Formula & Space group & Functional & Mean phonon frequency (Ba) [cm-1] & Mean phonon frequency (Lu) [cm-1] & Mean phonon frequency (O) [cm-1] \\
\hline
Ba3Lu4O9 & R32 & r2SCAN & 93 & 146 & 356 \\